Rb2Li2US4 (space group C2/m)
functional: r2SCAN+rVV10
magnitude of the U spin magnetic moment with spin-orbit coupling: 1.76 Bohr magnetons

BaYAgTe2S (space group Cmcm)
functional: r2SCAN+rVV10
yttrium electric field gradient (V_zz): 1.25 ×10²¹ V/m²
EFG asymmetry (Y): 0.93
tellurium electric field gradient (V_zz): 11.6 ×10²¹ V/m²
EFG asymmetry (Te): 0.12
sulfur electric field gradient (V_zz): 4.17 ×10²¹ V/m²
EFG asymmetry (S): 0.52